Simulation summary

r²SCAN+rVV10 run on KInCl3 (P-3) finished: distance to the next valence band = 0.02 eV
r2SCAN run on Cs2Tl2ZnF6 (C2/m) finished: distance to the next valence band = 0.20 eV
r2SCAN run on AgGa5Se8 (C2) finished: distance to the next valence band = 0.08 eV
r2SCAN run on BaCaLaSbO6 (P-1) finished: distance to the next valence band = 0.00 eV
r2SCAN run on NaAlF4 (sodium tetrafluoroaluminate) (Cmcm) finished: distance to the next valence band = 0.09 eV
r²SCAN+rVV10 run on Sr6BiSb2P (P21/c) finished: distance to the next valence band = 0.00 eV
r2SCAN run on KBeAlH6 (P312) finished: distance to the next valence band = 0.00 eV
r2SCAN run on α-PbO2-type magnesium fluoride finished: distance to the next valence band = 0.00 eV